formula & space group & theory & result \\
\hline
La2CoHfO6 (lanthanum cobalt hafnium oxide) & P4/mmm, tetragonal & RPBE & density of electronic states g(E) within roughly 0.2 eV on either side of the Fermi level 0.193 states/eV per atom; spin polarization ratio near the Fermi energy -19.40 % \\
CuGaO2 (copper gallium oxide) & Cmc21, orthorhombic & rev-vdW-DF2 & formation enthalpy -1.2 eV atom⁻¹ \\